Calculated properties

Pt15Sn14S18 (R3) (temperature: 300) was studied in Boltzmann equation in PET-MAD, on a structure that the potential relaxed and DFT didn't, where its average κ_L at 300 K (MLIP, BTE) equals 2.24 W/mK, its phonon thermal conductivity in the direction of highest conductivity at 300 K from Boltzmann transport calculations with an ML potential equals 2.28 W/mK, its lowest principal lattice thermal conductivity (LTC) at 300 K from a phonon BTE calculation with a machine learning potential (MLP) equals 2.22 W/mK, its max-to-min anisotropy ratio of the phonon thermal conductivity at 300 K from BTE calculations with a machine-learned force field equals 1.03, its directionally averaged lattice thermal conductivity κ_L of the isotopically pure crystal at 300 K from the phonon BTE with an ML potential equals 2.25 W/mK and its mean ratio of phonon linewidth to phonon frequency at 300 K from the Boltzmann equation with MLIP force constants equals 0.89 %. Within HSE06 hybrid DFT, As2S (#63) is found to have a computed E_g^dir of 0.70 eV. Within r2SCAN+U, Sc2WO6 (P42/mnm) is found to have an atomic volume of 11.7 A^3/atom. Ba2LaGaTe3Se2 (#46) was studied in r2SCAN meta-GGA, where its density ρ equals 5.71 g/cm^3, its ΔE vs. competing phases equals 92 meV per atom and its E_coh equals 4.20 eV atom⁻¹. BiSiTe3 (R-3) was studied in r2SCAN with the gap of HSE06, with independent particles, where its optical constant k of the film at 365 nm equals 3.75 and its optical constant n of the film at a wavelength of 365 nm equals 3.20. MgSc3CrZr3N8 (#166) was studied in r2SCAN, from the Fermi surface, where its average plasma frequency equals 4.39 eV. Within r2SCAN meta-GGA, Ni13O14 (#148) is found to have a formation energy from the elements of -1.13 eV atom⁻¹. Within r2SCAN+U, Ti2O3 (#61) is found to have a computed E_g^dir of 1.27 eV. Within r2SCAN+rVV10, Pb4MgSeS4 (#12) is found to have a formation energy from the elements of -0.83 eV atom⁻¹. The (201) surface of Sc4Se3S2 (C2/m) was studied in r2SCAN+rVV10, where its surface energy equals 0.68 J m-2. Within r2SCAN meta-GGA, Fe14CoAl (#65) is found to have a shear modulus of 79 GPa and an E of 206 GPa. Within r2SCAN meta-GGA, a (110) slab of MoOF4 (#79) is found to have a surface energy of 0.05 J m-2. NaGeSi2As3 (#173) was studied in r2SCAN meta-GGA, where its formation energy from the elements equals -0.05 eV atom⁻¹. Within r2SCAN meta-GGA, Ta9Fe21Al10 (P4/m) is found to have a bulk modulus B_0 of 235 GPa. The (001) surface of ZnBiSb (P41212) was studied in r2SCAN meta-GGA, where its ionization potential equals 4.34 eV. Within r2SCAN meta-GGA, MnCN2 (#166) (temperature: 300) is found to have a Γ_4ph/Γ_total of heat-carrying phonons at 300 K (r2SCAN, BTE) of 20.6 % and a thermal-conductivity-weighted median phonon mean free path at 300 K from r2SCAN BTE calculations of 18.5 nm. OsSi2 (Cmce) (temperature: 300) was studied in Boltzmann equation in r2SCAN, where its lattice thermal conductivity (κ_xx + κ_yy + κ_zz)/3 at 300 K in r2SCAN equals 20.5 W/mK, its lattice contribution to the thermal conductivity along the least conducting axis at 300 K, calculated by solving the BTE with the r²SCAN functional equals 19.38 W/mK, its max/min LTC anisotropy at 300 K (DFT-r2SCAN + BTE) equals 1.10, its mean relative phonon linewidth at 300 K (BTE, r2SCAN) equals 0.51 % and its coherence fraction κ_C/(κ_P + κ_C) at 300 K from r2SCAN BTE calculations equals 1.88 %. Ac2AsI2 (#166) was studied in DFT-LDA, where its density ρ equals 6.99 g/cm^3, its ΔE vs. competing phases equals -29 meV per atom and its density of states at the Fermi energy equals 0.33 per eV per atom. When Sr2N (R-3m) is measured, the density is 3.547 g/cm³ (X-ray). Within optB86b-vdW, Sr2N (P-3m1) is found to have a density ρ of 3.63 g/cm^3, a ΔE vs. competing phases of -86 meV per atom and a density of states at the Fermi energy of 0.32 per eV per atom. Ba4InO (Cmcm) was studied in vdW-DF3-opt2 (remark: the magnetic order is undecided), where its magnetic moment per atom equals 0.17 μ_B/atom. PtAuInBi (P21/m) was studied in r2SCAN meta-GGA, where its atomic volume equals 22.8 A^3/atom. AgAuCl2 (#166) was studied in HSEsol, where its computed energy band gap equals 2.76 eV. Sc3In2Te6 (#12) was studied in r2SCAN+rVV10, where its ratio of the second-largest to the largest principal plasma energy equals 0.90, its solar absorptance of a flat surface equals 63 %, its visible light transmittance of a film 200 nm thick equals 0.00 %, its −Re(ε)/Im(ε) at a wavelength of 555 nm equals 0.00, its optical reflectivity at a wavelength of 555 nm equals 42 % and its reflectivity difference ΔR between polarisations at λ = 555 nm equals 6 points. Within r2SCAN meta-GGA, Mn4Al3Si4 (#139) (remark: the magnetic order is undecided) is found to have a highest magnetic moment on any atom of 0.49 μB, a magnetisation μ_0M of 0.08 T, an absolute value of the spin polarization at E_F of 80 % and a lowest energy among non-FM spin configurations, referenced to FM of 0.0 meV per magnetic atom. Within r2SCAN meta-GGA, BaSiF6 (#166) is found to have a magnetic moment per atom of 0.00 μ_B/atom. Within phonons at Γ and the response to a field (r2SCAN), Cu3AgP8 (P1) (temperature: 600, bands: hse06, carriers: holes, doping: 19) is found to have an ε_s (AMSET input) of 14.7 and an effective POP energy of 13 meV. K2Pd3Te4 (#129) was studied in HSE06 hybrid DFT, where its formation energy from the elements equals -0.68 eV atom⁻¹. Within Meep, on r2SCAN with the gap of HSE06, AgGaSi2As4 (#82) is found to have a wire-grid PER at 365 nm of 36.1 dB and a WGP transmittance at 365 nm of 62 %. Within r2SCAN meta-GGA, YGaAl (P-6m2) is found to have a formation energy from the elements of -0.66 eV atom⁻¹. Mg2WBe3C4 (P-3m1) was studied in HSE06 hybrid DFT, where its computed energy band gap equals 1.40 eV. Within HSE06 hybrid DFT, NaMo2O4 (#2) is found to have a computed energy band gap of 0.84 eV. HfW6O14 (#143) (temperature: 300, grain: 50) was studied in Boltzmann equation in PET-MAD, on a structure that the potential relaxed and DFT didn't, where its average κ_L at 300 K (MLIP, BTE) equals 13.58 W/mK, its phonon thermal conductivity in the direction of highest conductivity at 300 K from Boltzmann transport calculations with an ML potential equals 15.53 W/mK, its lowest principal lattice thermal conductivity (LTC) at 300 K from a phonon BTE calculation with a machine learning potential (MLP) equals 12.60 W/mK, its max-to-min anisotropy ratio of the phonon thermal conductivity at 300 K from BTE calculations with a machine-learned force field equals 1.23, its directionally averaged lattice thermal conductivity κ_L of the isotopically pure crystal at 300 K from the phonon BTE with an ML potential equals 13.67 W/mK and its mean ratio of phonon linewidth to phonon frequency at 300 K from the Boltzmann equation with MLIP force constants equals 0.75 %.